Relaxed structures from a DFT study of F at the coincidence interface of Cu(111) with Si-terminated 3C-SiC(111)

They can include metastable forms and reference structures, such as a clean host or a free molecule. Learned potentials proposed many of the starting structures, and made any amorphous part.

A slab (C36Cu91FSi36, net moment 6.5 μB), relaxed in r2SCAN with the first 31 atoms held:
164
Lattice="8.8487 2.1895 0 -6.3205 6.5684 0 0 0 35.41" pbc="T T F"
Si -2.102 2.193 14.074
Si 0.854 2.906 14.081
Si 3.801 3.646 14.077
Si -4.214 4.379 14.081
Si -1.255 5.105 14.096
Si 1.691 5.828 14.074
Si -6.311 6.565 14.053
Si -3.354 7.295 14.074
Si -0.404 8.031 14.081
C 4.23 1.941 14.643
C 2.111 4.127 14.643
C 5.064 4.869 14.643
C 1.278 1.195 14.693
C 7.186 2.686 14.693
C -0.829 3.401 14.708
C -2.944 5.589 14.708
C 0.008 6.327 14.708
C 2.941 7.057 14.693
Cu -1.25 2.238 16.516
Cu -0.014 4.308 16.505
Cu -2.566 4.429 16.505
Cu -3.741 6.535 16.516
Cu 1.226 6.544 16.516
Cu -6.311 6.565 16.517
Cu -1.185 6.579 16.505
Cu 1.317 2.078 16.568
Cu 3.895 2.175 16.596
Cu 6.401 2.278 16.568
Cu 2.481 4.3 16.596
Cu 5.029 4.463 16.596
Cu 3.686 6.581 16.568
Si -2.099 2.188 6.506
Si 0.851 2.918 6.506
Si 3.801 3.646 6.503
Si -4.202 4.375 6.506
Si -1.255 5.105 6.501
Si 1.694 5.833 6.506
Si -6.311 6.565 6.502
Si -3.36 7.295 6.506
Si -0.414 8.023 6.506
C 1.273 1.213 7.11
C 4.223 1.943 7.119
C 7.172 2.673 7.11
C -0.834 3.403 7.114
C 2.116 4.132 7.118
C 5.065 4.862 7.118
C -2.94 5.592 7.114
C 0.009 6.321 7.114
C 2.959 7.051 7.11
Si 1.274 1.213 9.018
Si 4.223 1.943 9.024
Si 7.172 2.673 9.018
Si -0.835 3.403 9.023
Si 2.116 4.132 9.024
Si 5.065 4.863 9.024
Si -2.939 5.592 9.023
Si 0.009 6.32 9.023
Si 2.959 7.051 9.018
C -0.412 1.699 9.637
C 2.536 2.427 9.643
C 5.489 3.159 9.643
C -2.519 3.891 9.647
C 0.429 4.618 9.647
C 3.379 5.35 9.643
C -4.627 6.079 9.636
C -1.675 6.807 9.647
C 1.274 7.538 9.637
Si -0.412 1.7 11.539
Si 2.538 2.428 11.547
Si 5.488 3.161 11.547
Si 3.378 5.349 11.547
Si -4.625 6.078 11.539
Si 1.272 7.538 11.539
Si -2.521 3.892 11.553
Si 0.429 4.616 11.553
Si -1.673 6.808 11.553
C -2.092 2.188 12.164
C 0.85 2.909 12.166
C 3.801 3.646 12.157
C -4.209 4.381 12.166
C -1.255 5.105 12.182
C 1.69 5.839 12.164
C -6.311 6.565 12.155
C -3.363 7.289 12.164
C -0.405 8.026 12.166
Cu -0.011 1.445 18.612
Cu 5.095 1.449 18.613
Cu 2.551 1.452 18.621
Cu -1.281 3.643 18.587
Cu 1.253 3.612 18.613
Cu 3.8 3.639 18.627
Cu 6.317 3.655 18.622
Cu -5.047 5.847 18.612
Cu -2.508 5.848 18.587
Cu 0.016 5.808 18.587
Cu 2.528 5.812 18.622
Cu 5.048 5.858 18.614
Cu 1.284 8.007 18.612
Cu 1.263 0.713 20.681
Cu -2.531 2.907 20.677
Cu -0.009 2.897 20.673
Cu 2.526 2.9 20.685
Cu 5.061 2.899 20.686
Cu 7.587 2.899 20.681
Cu -3.79 5.101 20.675
Cu -1.264 5.091 20.659
Cu 1.261 5.083 20.675
Cu 3.794 5.093 20.687
Cu -2.519 7.281 20.675
Cu 0.01 7.273 20.674
Cu 2.531 7.28 20.681
Cu -1.273 2.165 22.74
Cu 1.256 2.162 22.741
Cu 3.788 2.163 22.738
Cu 6.318 2.163 22.74
Cu -2.533 4.358 22.738
Cu -0.011 4.351 22.737
Cu 2.52 4.353 22.738
Cu 5.052 4.355 22.738
Cu -3.794 6.545 22.74
Cu -1.266 6.54 22.737
Cu 1.258 6.538 22.741
Cu 3.786 6.544 22.741
Cu 2.523 8.731 22.751
Cu -0.012 1.437 24.804
Cu 2.523 1.428 24.805
Cu 5.047 1.428 24.803
Cu -1.278 3.622 24.81
Cu 1.25 3.62 24.802
Cu 3.78 3.62 24.796
Cu 6.307 3.626 24.806
Cu -5.061 5.805 24.804
Cu -2.535 5.809 24.81
Cu -0.013 5.805 24.811
Cu 2.512 5.804 24.806
Cu 5.046 5.811 24.802
Cu 1.246 7.994 24.805
Cu 1.245 0.693 26.841
Cu 2.516 2.877 26.847
Cu 5.039 2.885 26.848
Cu 7.566 2.877 26.842
Cu 3.772 5.067 26.848
Cu 2.515 7.26 26.843
Cu -2.544 2.893 26.877
Cu -0.018 2.894 26.875
Cu -3.796 5.063 26.875
Cu -1.281 5.069 26.892
Cu 1.236 5.064 26.879
Cu -2.535 7.251 26.878
Cu -0.029 7.25 26.877
Cu -1.282 2.109 28.878
Cu 1.254 2.14 28.892
Cu 3.771 2.16 28.893
Cu 6.303 2.157 28.893
Cu 2.523 4.332 28.892
Cu 5.028 4.327 28.893
Cu -3.844 6.544 28.878
Cu 1.278 6.545 28.879
Cu 3.764 6.522 28.891
Cu 2.509 8.716 28.889
Cu -2.595 4.309 28.954
Cu 0.03 4.308 28.954
Cu -1.281 6.581 28.954
F -1.286 5.062 30.357

A slab (C36Cu91Si36, net moment 6.5 μB), relaxed in r2SCAN with the first 31 atoms held:
163
Lattice="8.8487 2.1895 0 -6.3205 6.5684 0 0 0 35.41" pbc="T T F"
Si -2.102 2.193 14.074
Si 0.854 2.906 14.081
Si 3.801 3.646 14.077
Si -4.214 4.379 14.081
Si -1.255 5.105 14.096
Si 1.691 5.828 14.074
Si -6.311 6.565 14.053
Si -3.354 7.295 14.074
Si -0.404 8.031 14.081
C 4.23 1.941 14.643
C 2.111 4.127 14.643
C 5.064 4.869 14.643
C 1.278 1.195 14.693
C 7.186 2.686 14.693
C -0.829 3.401 14.708
C -2.944 5.589 14.708
C 0.008 6.327 14.708
C 2.941 7.057 14.693
Cu -1.25 2.238 16.516
Cu -0.014 4.308 16.505
Cu -2.566 4.429 16.505
Cu -3.741 6.535 16.516
Cu 1.226 6.544 16.516
Cu -6.311 6.565 16.517
Cu -1.185 6.579 16.505
Cu 1.317 2.078 16.568
Cu 3.895 2.175 16.596
Cu 6.401 2.278 16.568
Cu 2.481 4.3 16.596
Cu 5.029 4.463 16.596
Cu 3.686 6.581 16.568
Si -2.099 2.188 6.505
Si 0.851 2.918 6.506
Si 3.801 3.646 6.503
Si -4.203 4.375 6.505
Si -1.255 5.105 6.501
Si 1.694 5.833 6.505
Si -6.311 6.565 6.502
Si -3.36 7.295 6.505
Si -0.414 8.023 6.505
C 1.273 1.213 7.109
C 4.223 1.943 7.118
C 7.172 2.673 7.109
C -0.834 3.403 7.114
C 2.116 4.132 7.118
C 5.065 4.862 7.118
C -2.94 5.592 7.114
C 0.009 6.321 7.114
C 2.959 7.051 7.109
Si 1.274 1.213 9.018
Si 4.223 1.943 9.024
Si 7.171 2.673 9.018
Si -0.835 3.403 9.023
Si 2.115 4.132 9.024
Si 5.065 4.863 9.024
Si -2.939 5.593 9.023
Si 0.009 6.321 9.023
Si 2.959 7.051 9.018
C -0.412 1.699 9.636
C 2.536 2.427 9.643
C 5.489 3.159 9.643
C -2.519 3.891 9.647
C 0.429 4.618 9.647
C 3.378 5.35 9.643
C -4.627 6.079 9.636
C -1.675 6.807 9.647
C 1.274 7.538 9.636
Si -0.412 1.7 11.539
Si 2.538 2.428 11.547
Si 5.488 3.161 11.547
Si 3.378 5.349 11.547
Si -4.625 6.078 11.538
Si 1.272 7.538 11.538
Si -2.521 3.892 11.553
Si 0.429 4.616 11.553
Si -1.673 6.808 11.553
C -2.092 2.188 12.164
C 0.85 2.909 12.166
C 3.801 3.646 12.157
C -4.21 4.381 12.166
C -1.255 5.105 12.182
C 1.69 5.839 12.164
C -6.311 6.565 12.155
C -3.363 7.289 12.164
C -0.406 8.026 12.166
Cu -0.019 1.443 18.612
Cu 2.544 1.449 18.62
Cu 5.087 1.447 18.614
Cu -1.289 3.642 18.587
Cu 1.246 3.61 18.612
Cu 3.791 3.637 18.629
Cu 6.308 3.652 18.622
Cu -5.054 5.845 18.613
Cu -2.515 5.846 18.587
Cu 0.008 5.805 18.586
Cu 2.52 5.81 18.62
Cu 5.04 5.856 18.614
Cu 1.276 8.004 18.613
Cu 1.249 0.711 20.68
Cu -2.545 2.904 20.676
Cu -0.024 2.894 20.672
Cu 2.512 2.896 20.686
Cu 5.047 2.895 20.689
Cu 7.571 2.894 20.681
Cu -3.804 5.098 20.674
Cu -1.278 5.088 20.66
Cu 1.248 5.08 20.674
Cu 3.78 5.09 20.689
Cu -2.534 7.278 20.674
Cu -0.004 7.269 20.673
Cu 2.519 7.276 20.681
Cu -1.292 2.159 22.739
Cu 1.235 2.159 22.741
Cu 3.769 2.159 22.741
Cu 6.299 2.155 22.741
Cu -0.028 4.347 22.735
Cu 2.502 4.349 22.74
Cu 5.033 4.35 22.741
Cu -2.552 4.352 22.736
Cu -3.814 6.541 22.74
Cu -1.286 6.537 22.736
Cu 1.241 6.534 22.739
Cu 3.77 6.541 22.742
Cu 2.504 8.726 22.745
Cu -0.035 1.427 24.805
Cu 2.494 1.428 24.804
Cu 5.024 1.426 24.806
Cu -1.299 3.616 24.803
Cu 1.23 3.617 24.804
Cu 3.759 3.616 24.804
Cu 6.287 3.615 24.805
Cu -5.088 5.807 24.806
Cu -2.56 5.807 24.804
Cu -0.033 5.804 24.805
Cu 2.496 5.806 24.806
Cu 5.023 5.806 24.804
Cu 1.232 7.993 24.807
Cu 1.223 0.69 26.861
Cu -2.568 2.877 26.861
Cu -0.041 2.878 26.861
Cu 2.488 2.878 26.862
Cu 5.016 2.877 26.862
Cu 7.543 2.876 26.861
Cu -3.831 5.068 26.861
Cu -1.304 5.066 26.861
Cu 1.225 5.067 26.863
Cu 3.753 5.067 26.862
Cu -2.569 7.256 26.861
Cu -0.04 7.255 26.863
Cu 2.49 7.257 26.862
Cu -1.306 2.145 28.903
Cu 1.222 2.146 28.903
Cu 3.75 2.145 28.904
Cu 6.278 2.144 28.904
Cu -2.57 4.334 28.904
Cu -0.041 4.335 28.904
Cu 2.487 4.335 28.905
Cu 5.015 4.334 28.905
Cu -3.835 6.524 28.902
Cu -1.306 6.524 28.904
Cu 1.223 6.524 28.904
Cu 3.751 6.524 28.904
Cu 2.485 8.714 28.903
